CuMg<sub>2</sub>AlS<sub>4</sub> [I-4, tetragonal] was studied in hybrid DFT (HSE06), where its formation energy from the elements equals -1.27 eV/atom. Within DFT (PBEsol), Mg<sub>2</sub>AlGa<sub>3</sub>O<sub>8</sub> [R-3m, rhombohedral] (+3% shear strain between [11-20] and [1-100]) is found to have a lowest zone-centre optic mode frequency (negative when imaginary) of 132.1 cm-1, a direction-averaged optical dielectric constant of 3.588 and a mean long-wavelength refractive index of 1.894. CaAg<sub>2</sub>In [Fm-3m, cubic] (at 3 GPa) was studied in rSCAN, where its mean density of states in a window of roughly ±0.2 eV centred on E<sub>F</sub> equals 0.410 states/eV per atom and its Fermi velocity averaged over the Fermi surface equals 8.333 10⁵ m/s. Within DFT (r2SCAN), TaIn3 [I4/mmm] (remark: without LO-TO splitting) is found to have an ω<sub>max</sub>(Γ) of 164 cm-1.